Crystal & Symmetry & Method & Result \\
\hline
La4Rh7Bi6 & Im-3m & DFT (r2SCAN) & shear modulus 41.7 GPa; Young's modulus 110 GPa; Poisson ratio 0.32; density 10.9 g/cm³; hydrostatic bulk modulus 104 GPa; universal anisotropy index 0.08 \\
Ga$_4$CuNiMg$_2$ & Amm2 & DFT (r2SCAN) & interband ε2 (0.5 eV) 86; interband ε2 (0.75 eV) 49; interband ε2 (1 eV) 33; interband ε2 (1.25 eV) 30; interband ε2 (1.5 eV) 25; interband ε2 (2 eV) 24 \\
Cs4Zr6BBr17 & P-421m & r2SCAN+rVV10 shifted to the HSE06 gap & refractive index at long wavelengths 2.23; electronic permittivity 4.97; refractive index at 589 nm 2.39; birefringence at long wavelengths 0.000; birefringence at 589 nm 0.011; onset of direct absorption at 1 per μm 1.69 eV \\
Na$_3$SiS$_3$ & P2$_1$/c & DFT (r2SCAN) & mean Bader basin volume (Na) 9.9 Å³; mean Bader basin volume (Si) 8.7 Å³; mean Bader basin volume (S) 37.7 Å³ \\